Simulation summary

DFT-r2SCAN run on monoclinic hafnium oxide (P2₁/c, monoclinic), point defect Re(Hf), total magnetic moment 3 μB for q = -2 and 2 μB for q = -3, metastable configuration at q = -3 (remark: one charge is never the lowest (negative U); the spin is unsure; one charge would lose its carrier to a band; the host also self-traps holes; such values missed their lab check) finished: FWHM at 0 K of the luminescence from hole capture by a centre of charge -3 = 0.46 eV
DD-r²SCAN run on β-silicon nitride, point defect Sb(N), N sublattice position coordinated by 3 Si atoms, mean separation 1.74 Å, total spin magnetization 0 μB (charge state +2), 1 μB (charge state +1), metastable state of the +2 defect (remark: it has rearranged away from the named sites; one charge is never the lowest (negative U); such values missed their lab check) finished: full width at half maximum of the emission band at 0 K for electron capture at charge +2 = 0.57 eV, FWHM at 0 K of the luminescence from hole capture by a centre of charge +1 = 0.59 eV